First-principles data

According to r2SCAN+rVV10, Sr4Bi6Se13 (space group P21/m) has an electron effective mass of 0.20 electron masses. According to DFT (r2SCAN), Ba2ZnF8 (space group C2/m) has an electron effective mass of 20.00 electron masses. According to DFT (r2SCAN), AlBiHf2Ni2 (space group I-42d) has an electron effective mass of 0.59 electron masses. At the DFT (r2SCAN) level, K2O7Tl4 (space group P-31m) shows an electron effective mass of 0.22 electron masses. According to DFT (r2SCAN), B2Na2O10TeY2 (space group P21/c) has an electron effective mass of 0.74 electron masses. At the r2SCAN+rVV10 level, C14H14MnN4O4 (space group Iba2) shows an electron effective mass of 5.50 electron masses. At the r2SCAN+U level, NiFePa2O8 (space group I-4) shows an electron effective mass of 17.00 electron masses. According to r2SCAN+rVV10, Tl2BaBe2F8 (space group R-3m) has an electron effective mass of 1.00 electron masses. At the r2SCAN+U+rVV10 level, Cl8MnRb6 (space group Fm-3m) shows an electron effective mass of 0.51 electron masses. At the r2SCAN+U+rVV10 level, InVF3 (space group C2/m) shows an electron effective mass of 0.84 electron masses. At the DFT (r2SCAN) level, F5ORb3Ru (space group I4mm) shows an electron effective mass of 25.00 electron masses. According to r2SCAN+rVV10, C6H8AgBrN2 (space group P21/c) has an electron effective mass of 4.90 electron masses. At the r2SCAN+rVV10 level, C8H4ClNO2 (space group Pna21) shows an electron effective mass of 2.60 electron masses. According to r2SCAN+rVV10, Br6CsTiTl (space group P312) has an electron effective mass of 15.00 electron masses. At the r2SCAN+rVV10 level, Fr2NpS4 (space group I4/mmm) shows an electron effective mass of 4.40 electron masses. At the DFT (r2SCAN) level, CaF6HgK2 (space group P21/c) shows an electron effective mass of 0.82 electron masses. According to DFT (r2SCAN), Cr2EuKO8 (space group C2/m) has an electron effective mass of 22.00 electron masses. At the DFT (r2SCAN) level, FeLi6N4 (space group P42/nmc) shows an electron effective mass of 1.40 electron masses. At the r2SCAN+U level, CoFeO6Pa (space group P42nm) shows an electron effective mass of 2.30 electron masses. According to r2SCAN+rVV10, PaS4Sr2 (space group Pbam) has an electron effective mass of 5.70 electron masses. At the DFT (r2SCAN) level, Ba2O5PaRb (space group Immm) shows an electron effective mass of 1.50 electron masses. At the r2SCAN+U level, C4Co3O12Sr (space group R3) shows an electron effective mass of 29.00 electron masses. According to r2SCAN+rVV10, C11H15NO (space group P-1) has an electron effective mass of 2.20 electron masses. According to DFT (r2SCAN), AlLiPdZr (space group F-43m) has an electron effective mass of 1.00 electron masses.